Computed values

- GaAlSb2 in P-4m2, Ru on Al's site, an ordered alloy: DD-RSH-CAM nearest-neighbor Ru-Sb distance (charge state +1) 2.53 Å, magnitude of the Ru displacement from its lattice site for defect charge +1 0.09 Å, nearest-neighbor Ru-Sb distance (charge state 0) 2.55 Å, magnitude of the Ru displacement from its lattice site for defect charge 0 0.07 Å, nearest-neighbor Ru-Sb distance (charge state -1) 2.57 Å, magnitude of the Ru displacement from its lattice site for defect charge -1 0.02 Å